a-ZrO2-Ta2O5-TiO2-Al2O3 (20.4 mol% TiO2, 11.4 mol% Ta2O5 and 8.4 mol% Al2O3, balance ZrO2) was studied in r2SCAN+rVV10 (remark: a learned potential made the glass; this method failed its lab check; its conductivities tend to be low), where its AF thermal conductivity at 600 K equals 1.14 W/m-K.
Within HSE06, amorphous Sb18Te48.4Se33.6 (remark: a learned potential made the glass) is found to have a calculated electronic gap not counting tail states of 1.269 eV.
Within r2SCAN with HSE06's shift, a-HfO2-ZrO2-La2O3-Y2O3 (22.7 mol% ZrO2, 10.8 mol% La2O3 and 2.8 mol% Y2O3, balance HfO2) (remark: a learned potential made the glass) is found to have a calculated Tauc gap of 5.177 eV and a refractive index at a wavelength of 633 nm of 2.108.
Within r2SCAN+rVV10, a-Si0.57Ba0.18B0.15Al0.1O1.45N0.16 (remark: a learned potential made the glass) is found to have a bond length (mean) of 1.981 angstrom and a formation energy per atom of -2.812 eV/atom.